crystal	symmetry	case	theory	remark	result
iron indium selenide	I-42m	point defect Li_Fe, substituted fraction x = 1/5	DFT-r2SCAN	-	unit-cell parameter a 5.799 angstrom; length of lattice vector c 11.60 angstrom; mean distance between the dopant and its 4 nearest neighbours 2.546 angstrom; change in average atomic volume -0.218 %
ordered Mg0.125Hg0.25Zn0.625S	P3m1	point defect Vac_Hg^{×} (site 1 of 2), 48-atom cell, chemical potentials of the pure elements	DFT (LDA)	doubtful: it includes the strain energy of another functional's geometry	energy of formation 2.51 eV
Ag2PdSnF8	P-1	-	vdW-DF-cx	-	calculated energy band gap 0.88 eV
CuI3	P-1	point defect Vac_I^{×} (site 1 of 3), cell size N_atoms = 32	PBEsol+DMFT	-	largest lasting magnetic moment of any d shell in the paramagnetic regime 0.017 μB; largest unscreened (instantaneous) d-shell local moment 0.246 μB